Calculated properties

Si4GeC3 in Pm
functional: LDA
remark: doubtful: it includes the strain energy of another functional's geometry
energy of mixing from SiGe and SiC in the Ama2 structure: -220.0 meV/atom

orthorhombic C1 Ge1 Si2 in Ama2
functional: LDA
remark: doubtful: it includes the strain energy of another functional's geometry
energy of mixing from SiGe and SiC in the Ama2 structure: -130.1 meV/atom